Simulation summary

formula	system	method	remark	XPS chemical shift of Hf 4f7/2 from the substrate component [eV]
bare (001) surface of monoclinic HfO2	surface Hf atom (bonded to 6 O; 0.9 Å below the adsorbate-free surface's top heavy atom) beside intact adsorbed SiF4, surface coverage 0.95 nm⁻²	HSE06 ΔSCF on r2SCAN+rVV10 geometries	its lab check passed, but had no case like this; the surface is metastable, as it has a lower form; at best metastable, as a reacted form is lower; a bond of the surface opens; less sure for a transition metal in a compound	0.14